DFT results

Li2NpCl6 (space group P42/mnm) by r2SCAN+U -> magnetic moment per atom 0.00 μ_B/atom
TiMoSb4 (space group Cm) by DFT (r2SCAN) -> PDOS(EF) of titanium 3d orbitals per eV per atom of Ti 0.32, PDOS(EF) of molybdenum 4d orbitals per eV per atom of Mo 0.20, PDOS(EF) of antimony 5s orbitals per eV per atom of Sb 0.006, PDOS(EF) of antimony 5p orbitals per eV per atom of Sb 0.055
Ac3Cu2AlO9 (space group P-3m1) by r2SCAN shifted to the HSE06 gap -> n⊥c (λ = 589 nm) 3.78, index of refraction along c at a wavelength of 589 nm 3.44
Hf6VAs2 (space group P-62m) by DFT (r2SCAN) -> C_abs/V of a small sphere in water (400–700 nm) 14 μm²/μm³, C_abs/V of a small sphere in water (700–1350 nm) 4.4 μm²/μm³
Ca3Pd2Au4 (space group C2/m) by DFT (r2SCAN) -> volume 22.1 A^3/atom
Sr2HgO2Br2 (space group C2/m) by DFT (r2SCAN) -> single-crystal elastic constant C11 82.0 GPa, single-crystal elastic constant C12 33.0 GPa, single-crystal elastic constant C13 32.7 GPa, single-crystal elastic constant C22 68.9 GPa, single-crystal elastic constant C23 28.7 GPa, single-crystal elastic constant C33 61.6 GPa
Ca2Rh2CuSi3 (space group Amm2) by DFT (r2SCAN) -> ρλ product along the least favorable axis 24.5 ×10⁻¹⁶ Ω m²
Mn2Al3 (space group P-1) by DFT (r2SCAN) -> volume 14.1 A^3/atom